Calculated properties

* orthorhombic NbV3Ni8 [Immm, no. 71], biaxially strained by +0.5% in the (001) plane: r2SCAN lattice constant a 4.305 Å, lattice constant b 7.699 Å, lattice constant c 8.549 Å, density 8.383 g/cm³, mean distance to the nearest neighbour 2.444 Å, shortest distance from Nb to its first shell of neighbours 2.501 Å
* tetragonal MnCoSi2 [P4/mmm, no. 123]: PBEsol lattice constant a 3.852 Å, lattice constant c 2.797 Å, density 6.803 g/cm³, mean distance to the nearest neighbour 2.380 Å, mean distance from Mn to its 8 nearest neighbours 2.380 Å
* CsAgC2 [C2/m]: r2SCAN lattice constant a 6.783 Å, lattice constant b 6.783 Å, lattice constant c 5.291 Å, density 3.612 g/cm³, mean distance to the nearest neighbour 1.988 Å, mean distance from Cs to its 8 nearest neighbours 3.448 Å
* orthorhombic LaCuAuGe2 [F222, no. 22]: r2SCAN lattice constant a 6.102 Å, lattice constant b 6.111 Å, lattice constant c 10.48 Å, density 9.255 g/cm³, mean distance to the nearest neighbour 2.682 Å, mean distance from Cu to its 4 nearest neighbours 2.557 Å
* monoclinic ordered CdS0.25Se0.75 [Pm, no. 6], biaxially strained by +0.8% in the (001) plane: HSE06 lattice constant a 7.066 Å, lattice constant b 4.335 Å, lattice constant c 7.391 Å, density 5.270 g/cm³, mean distance to the nearest neighbour 2.611 Å, shortest distance from S to its first shell of neighbours 2.565 Å
* triclinic Ba2LaRuO6 [P-1, no. 2]: HSE06 (remark: not the ground state) lattice constant a 6.004 Å, lattice constant b 6.008 Å, lattice constant c 6.040 Å, density 6.533 g/cm³, mean distance to the nearest neighbour 2.148 Å, shortest distance from Ba to its first shell of neighbours 2.748 Å
* rhombohedral KSnAs [R3m, no. 160]: r2SCAN lattice constant a 4.107 Å, lattice constant c 19.62 Å, density 4.044 g/cm³, mean distance to the nearest neighbour 2.942 Å
* CuBSe2 [C2/m]: r2SCAN lattice constant a 10.10 Å, lattice constant b 7.262 Å, lattice constant c 4.067 Å, density 5.196 g/cm³, mean distance to the nearest neighbour 2.056 Å, β of the conventional cell 95.25 °